DFT results

At the HSE06-D3(BJ)//r2SCAN+rVV10 level, the reaction Ga(CF3COO)* + F* + CF3COOH(g) → Ga(CF3COO)2* + HF(g) at a top Ga atom (originally bonded to 5 F) on (01-12) GaF3 at the fivefold site (2.01 nm² supercell) (remark: not checked against measurements; a state may be metastable) shows a ligand uptake energy (negative = exothermic) of 0.11 eV.
At the RPBE//r2SCAN+rVV10 level, the reaction Zn* + F* + HCOOH(g) → Zn(HCOO)* + HF(g) at the added Zn atom (originally bonded to 5 F) on (110) surface of ZnF2 with one extra ZnF2 unit (1.65 nm² supercell) (remark: not checked against measurements) shows a ligand uptake energy (negative = exothermic) of -0.26 eV.